Compound	Symmetry	Case	Theory	Remark	Result
SiGe	P21	-	DFT (PBEsol)	-	mean separation ⟨d⟩ between germanium and its 4 closest neighbors 2.460 Å
AlAuTi	P-6m2	(11-20) surface plane, 6.5 Å film	rev-vdW-DF2	doubtful: it includes the strain energy of another functional's geometry	surface energy γ 1.85 J/m2
La2Ni3Ga2	P21/m	Sn substituting for Ga, 1 in 8	r2SCAN meta-GGA	-	a 4.110 Å; b 7.070 Å; length of lattice vector c 9.319 Å; average distance from the dopant site to its 5 nearest neighbors 2.659 Å; ΔV_atom/V_atom 1.653 %
Ti5Te4	I4/m	point defect Ce_{Ti} (12-fold site), 1 in 15	HSE06 hybrid DFT	doubtful: it includes the strain energy of another functional's geometry	substitution energy 0.76 eV